HSE run on Cl4Fr2Mn in No. 139, selenium substitutional on chlorine (Se(Cl)) (next to 2 Mn), 1 in 16 finished: calculated largest eigenvalue gap in the neighborhood of the Fermi level = 3.426 eV, calculated highest occupied to lowest unoccupied eigenvalue gap = 0.963 eV, net μ_spin per cell = 1 μ_B, maximum site-projected spin moment = 4.553 μ_B